{"compound": "zircon-type HfSiO4", "system": "substitutional Ga impurity at the Hf site (Ga(Hf))", "method": "G0W0@r²SCAN + r²SCAN relaxation energies", "remark": "a charge may not be stable; the host's gap may be too narrow; not converged with the cell's size; not checked against measurements", "(2−/3−) CTL above the VBM [eV]": 6.70}